{"formula": "Rh3Ga5", "sg": "P-1", "case": "Hg substituting for Ga (site 2 of 5), 1 in 20", "xc": "MACE-MPA-0 (machine-learned potential)", "substitution energy [eV]": 1.76}
{"formula": "Rb2SnAs2", "sg": "Ibam", "case": "Ge substituting for As, 1 in 12", "xc": "r2SCAN+D3(BJ)-ATM", "remark": "doubtful: it includes the strain energy of another functional's geometry", "substitution energy [eV]": 1.38}
{"formula": "tetragonal Pt3Al", "sg": "P4/mbm", "case": "Hf on the Al site, 1 in every 8 substituted", "xc": "PET-OMat-S (machine-learned potential)", "substitution energy [eV]": -1.53}
{"formula": "MgGd3O", "sg": "R-3m", "case": "Li on the Mg site, 1 in every 6 substituted", "xc": "r2SCAN", "remark": "doubtful", "substitution energy [eV]": 0.73}
{"formula": "Fe4AlSi3", "sg": "P4/mmm", "case": "Sn on the Al site, 1 in every 4 substituted", "xc": "r2SCAN", "substitution energy [eV]": 3.01}
{"formula": "W3MoS4Se2Te2", "sg": "P3m1", "case": "Cl substituting for S (site 4 of 4), 1 in 16", "xc": "r2SCAN+D3(BJ)", "substitution energy [eV]": 1.46}
{"formula": "Sc5SbSe4", "sg": "C2/m", "case": "Te on the Se site (site 1 of 2), 1 in every 12 substituted", "xc": "r2SCAN+D3(BJ)+SOC", "remark": "doubtful: it includes the strain energy of another functional's geometry", "substitution energy [eV]": 1.09}
{"formula": "Sr4AuN2I", "sg": "R-3m", "case": "Se on the I site, 1 in every 4 substituted", "xc": "r2SCAN", "substitution energy [eV]": 1.10}
{"formula": "Nb3AsTe3", "sg": "P63/m", "case": "Se on the Te site, 1 in every 18 substituted", "xc": "N12", "remark": "doubtful: it includes the strain energy of another functional's geometry", "substitution energy [eV]": -0.50}
{"formula": "YZr11", "sg": "P6/mmm", "case": "Dy on the Y site, 1 in every 4 substituted", "xc": "PET-OMat-S (machine-learned potential)", "substitution energy [eV]": 0.00}
{"formula": "BaCu2O2", "sg": "I41/amd", "case": "K on the Ba site, 1 in every 6 substituted", "xc": "PET-OMat-S (machine-learned potential)", "substitution energy [eV]": 2.07}
{"formula": "WAl12", "sg": "Im-3", "case": "Zn on the Al site, 1 in every 24 substituted", "xc": "AM05", "remark": "doubtful: it includes the strain energy of another functional's geometry", "substitution energy [eV]": 0.36}